monoclinic barium molybdenum tungsten selenide BaMoW$_{2}$Se$_{3}$ (P2$_{1}$/m) by LDA → DOS near E$_{F}$ (about ±0.4 eV) 0.435 states/eV per atom
tetragonal intermetallic MgSc$_{5}$Zn$_{4}$(101) (P4/mmm), 9.7 Å thick film by r2SCAN+D3(BJ)-ATM → DOS near E$_{F}$ (about ±0.2 eV) 1.033 states/eV per atom
Mg2SiO4 (Cmc21), Bi substituting for Mg (4-fold site), 1 in 20 by MACE-MPA-0+D3(BJ) (machine-learned potential) → substitution energy 6.1 eV
tetragonal zirconium titanium carbide ZrTi$_{2}$C$_{3}$ (I4/mmm), silicon substituting for carbon (next to 2 Ti and 4 Zr), 1-in-15 replacement by PBEsol → DOS near E$_{F}$ (about ±0.4 eV) 0.177 states/eV per atom
Hf3V2Se9Te (P3m1) by MS-PBEl → DOS near E$_{F}$ (about ±0.4 eV) 0.303 states/eV per atom, spin polarisation near the Fermi level 61.37 %, maximum local spin moment 1.500 μB
tetragonal hafnium germanide Hf$_{2}$Ge (I4/mcm), rhenium substituting for hafnium, 1-in-16 replacement by r2SCAN+SOC (remark: doubtful: it includes the strain energy of another functional's geometry) → substitution energy 1.5 eV
hexagonal intermetallic Hf$_{5}$Ir$_{3}$ (P6$_{3}$/mcm), zirconium substituting for hafnium (8-fold site), 1-in-20 replacement by TM (remark: doubtful: it includes the strain energy of another functional's geometry) → substitution energy 0.1 eV
PtVMoSe6, neutral Se vacancy (next to 2 Mo and 1 Pt) in a sheet, 27-atom cell by HSE06 → DOS near E$_{F}$ (about ±0.4 eV) 0.285 states/eV per atom
rhombohedral InAl$_{2}$BP$_{4}$ (R3m), gallium substituting for aluminum (site 1 of 2), 1-in-8 replacement by r2SCAN → substitution energy 0.5 eV
monoclinic yttrium iron carbide Y$_{2}$FeC$_{2}$ (C2/m) by r2SCAN → net spin moment 0.3 μB/atom
Ag4Cu3 (R-3m), neutral Ag-on-Cu antisite (next to 12 Cu), 28-atom cell, Ag-rich by PBEsol → ΔE$_{f}$ 0.2 eV
tetragonal intermetallic PtNi$_{8}$(100) (I4/mmm), 7.5 Å thick film by HSE06 (remark: doubtful: it includes the strain energy of another functional's geometry) → surface energy γ 1.5 J/m²
tetragonal lithium thallium aluminum selenide Li$_{2}$TlAlSe$_{4}$ (I$\bar{4}$), neutral vacant selenium site, supercell size: 32 atoms by HSE06 → calculated widest DOS gap near the Fermi level E$_{F}$ 1.937 eV, calculated HOMO-LUMO gap 1.937 eV
cubic intermetallic V$_{7}$Ir (Im$\bar{3}$m) by LDA → DOS near E$_{F}$ (about ±0.4 eV) 1.191 states/eV per atom
Cu2InGaSe2Te2 (C2), (100) surface, 8.8 Å film by HISS+SOC → calculated electronic band gap 1.9 eV
monoclinic potassium lead hafnium selenide K$_{2}$PbHfSe$_{4}$ (P2/m), neutral antisite potassium on the lead sublattice, supercell size: 32 atoms by SCAN+rVV10 (remark: doubtful) → total spin moment m$_{s}$ of the cell 0.497 μB, maximum local spin moment 0.035 μB
tetragonal niobium telluride Nb$_{5}$Te$_{4}$ (I4/m), tantalum substituting for niobium (12-fold site), 1-in-15 replacement by r2SCAN → substitution energy 0.2 eV
TaMo3S4Se4 (P1), As substituting for Se (site 3 of 4), 1 in 8 by GFN1-xTB (tight binding) → DOS near E$_{F}$ (about ±0.4 eV) 0.575 states/eV per atom
hexagonal intermetallic VCu$_{2}$ (P6/mmm) by HSE06 (remark: doubtful: it includes the strain energy of another functional's geometry) → formation energy per atom 0.2 eV per atom
tetragonal intermetallic AgCu$_{2}$Al$_{2}$(101) (P4/mbm), 10.3 Å thick film by HSE06 → work function φ 4.6 eV
orthorhombic chromium molybdenum carbide CrMoC (Ima2) by PBEsol → volume per atom 10 A^3/atom
monoclinic intermetallic WMo$_{2}$Al$_{8}$ (C2/m), gallium substituting for aluminum (next to 8 Al, 3 Mo and 1 W), 1-in-24 replacement by WC → DOS near E$_{F}$ (about ±0.4 eV) 0.204 states/eV per atom
chalcopyrite AgInSe2 (I-42d), Hg substituting for In, 1 in 10 by LAK → calculated widest DOS gap near the Fermi level E$_{F}$ 0.679 eV, calculated HOMO-LUMO gap 0.000 eV; vs expt.: undoped AgInSe2 (chalcopyrite, I-42d): band gap = 1.24 eV (300 K)
ScInGe2O7 (C2), Y substituting for Sc, 1 in 4 by SevenNet-l3i5 (machine-learned potential) → substitution energy -0.4 eV
orthorhombic lead cadmium telluride Pb$_{2}$CdTe$_{3}$(001) (Immm), 13.2 Å thick film by r2SCAN → IP 4.7 eV
rhombohedral titanium aluminum carbide Ti$_{3}$AlC (R$\bar{3}$m), thallium substituting for aluminum, 1-in-7 replacement by r2SCAN → DOS near E$_{F}$ (about ±0.4 eV) 0.655 states/eV per atom
trigonal cesium scandium cobalt bromide Cs$_{2}$ScCoBr$_{6}$ (P$\bar{3}$m1) by MACE-MPA-0+D3(BJ) (machine-learned potential) → single-crystal elastic constant C44 5.44 GPa, ν$_{VRH}$ 0.278, longitudinal wave speed c$_{L}$ in a polycrystal 2.314 km/s, speed of sound (shear waves, polycrystal) 1.284 km/s, elastic-constant Debye temperature T$_{D}$ 134.2 K
trigonal Sc$_{3}$Cu$_{3}$SiGe$_{2}$ (P31m), platinum substituting for copper, 1-in-9 replacement by vdW-DF-C09 (remark: doubtful: it includes the strain energy of another functional's geometry) → substitution energy -1.2 eV
MgHfN2 (I41/amd), Au substituting for Mg, 1 in 8 by TPSS (remark: doubtful) → total spin moment m$_{s}$ of the cell 0.376 μB, maximum local spin moment 0.130 μB
YGeS (I4/mmm), In substituting for Ge, 1 in 10 by r2SCAN → substitution energy 0.2 eV
tetragonal intermetallic LaYAuZn(110) (P4mm), 5.1 Å thick film by r2SCAN+SOC → work function φ 3.1 eV
tetragonal In$_{7}$AsSb$_{6}$ (I$\bar{4}$m2), neutral antimony self-interstitial, supercell size: 28 atoms by r2SCAN → largest displacement of a host atom 1.837 Å